Calculated properties

[r²SCAN] low-density non-crystalline InGaZnO4 (mass density 4.75 g/cm³), Zn atom (bonded to 3 O at 1.85 to 1.89 Å), quenched structure 1, no defects (remark: such values missed their lab check; a learned potential made the glass): C_Q(⁶⁷Zn) = 58.9 MHz, EFG asymmetry parameter η = 0.16